When Ti2TaNbN4 (space group I4/mmm) is calculated with MACE-MPA-0 (machine-learned potential) (remark: without LO-TO splitting), the top zone-centre optical mode is 579 cm-1. We ran PET-OMat-S (machine-learned potential) on arsenic on the antimony site (4-fold site) in orthorhombic Ca2IrNi4Sb3 (space group C222, No. 21) (1 in 9) and found that its substitution energy is -0.12 eV. We ran DFT-PBEsol on the (11-20) facet of hexagonal KICl2 (potassium dichloroiodate) (space group P6_3/mmc, No. 194) (7.5 Å film) and found that its calculated direct gap Eg,dir is 2.075 eV. When the (110) surface of HfPd5In4 (space group P4/mmm) (9.4 Å film) is calculated with r²SCAN+SOC (remark: doubtful), the electronic DOS in a window of about ±0.2 eV centered on the Fermi energy is 0.394 states/eV per atom. We ran DFT-r2SCAN on a neutral missing sodium atom (site 2 of 2) in rhombohedral Na3InCl6 (space group R-3, No. 148) (30-atom cell) and found that its total magnetic moment per cell is 1 μ_B and its maximum local spin moment is 0.143 μ_B. We ran DFT-HSE06 on the monoclinic RbAgO2(100) surface (space group C2/c, No. 15) (16.3 Å film) and found that its avg. NN distance rNN is 2.195 Å, its separation of the film's two opposite outermost atomic planes is 15.40 Å and its shortest interatomic distance is 1.975 Å. When TiPt2Al4 (space group R-3m) is calculated with DFT (LDA) (remark: doubtful: it includes the strain energy of another functional's geometry), the ΔHf is -0.88 eV atom⁻¹. We ran DFT-HSE06 on a neutral platinum-on-copper antisite (next to 8 Cu, 3 Ni and 1 Pt) in monoclinic PtNiCu6 (space group C2/m, No. 12) (32-atom cell) and found that its electronic DOS in a window of about ±0.4 eV centered on the Fermi energy is 0.288 states/eV per atom.